## H-terminated Ge(100)-(2×1) (one H per dimer atom) vs. a-SiO2 (4.1 OH/nm²), initial uptake of tricarbonyl(trimethylenemethane)ruthenium with no inhibitor, partial pressure of the precursor: 10 Pa
transition-state theory on r2SCAN+rVV10 (no better than guessing on published processes) results
remark: this method missed its lab check on sticking probabilities; first steps on ideal surfaces, not a film's selectivity; one patch of a glass that a learned potential made; the reference surface relaxed to a lower form; the slab has a lower form; this approach missed its lab check on selectivity
log10 of the uptake rate on H-terminated Ge over that on SiO2 (150 °C): -8.9